Calculated properties

r²SCAN predicts that As_Si–B_Si in Si (silicon) (charge 0, C3v symmetry, local vibrational mode: the highest of 2, 2-fold degenerate) has an isotope shift of the harmonic wavenumber (¹⁰B in place of ¹¹B at the defect's B) of 24.3 cm-1.